Al4SeS3 (P3m1); r2SCAN+D3(BJ) (remark: doubtful: it includes the strain energy of another functional's geometry); E_form -0.99 eV per atom
SiTa (P6₃/mmc), pressurized to 1.5 GPa; PBE; calculated E_gap 0.00 eV
ordered Hf₀.₂₅Zr₀.₇₅O₂ (P1); PBE (remark: doubtful); hole effective mass (harmonic mean over directions) 2.691 mₑ
C₃Sn₅ (Pmm2); PBEsol; electronic density of states near the Fermi level (within about 0.2 eV) 0.161 states/eV per atom
GeSi7C8 (R3m), -0.8% biaxial strain in the (0001) plane; PET-OMat-S (machine-learned potential); E_strain 2.392 meV/atom; mean in-plane stress σ∥ (positive = tensile) -4.554 GPa
AlCoN₂Ti₄ (P6̄m2); LDA; calculated E_gap 0.00 eV
antifluorite K₂O, +0.8% [111] uniaxial strain; AM05; calculated lowest direct bandgap 2.549 eV
As₂Ga₃N₃Sb₂ (R3m); rev-vdW-DF2; density 6.313 g/cc; average nearest-neighbor distance 2.108 Å; lattice parameter along the a axis 3.185 Å; lattice constant c 57.90 Å; mean radius of the first coordination shell around the antimony site 2.175 Å
MgO₃Zn₂ (I4̄m2); PBEsol; average volume per atom 11.8 A^3/atom
ordered Ga₀.₅Al₀.₅P₀.₅Sb₀.₅ (Pm); PBE (remark: doubtful: the gap is so narrow that the bands may be inverted); conduction-band effective mass 0.07 mₑ
As₂In₇P₅ (R3m); WC (remark: doubtful: it includes the strain energy of another functional's geometry); E_form -0.19 eV per atom
Na2ZnSi2O6 (Fdd2), +1.5% uniaxial strain along [010]; PBE (remark: doubtful: the differences between the cells may be largely numerical noise or rounding); conduction-band effective mass 0.47 mₑ